Simulation summary

PBE predicts that Ti2CSi (space group Pmmn) has a volume of 13 Å3/atom.
PBE gives CrVSe2Te2 (space group P-6m2) a D(E) averaged from about 0.2 eV below to about 0.2 eV above EF of 0.848 states/eV per atom, a spin polarization near EF of -16.90 % and a largest atomic spin magnetic moment of 1.642 μB.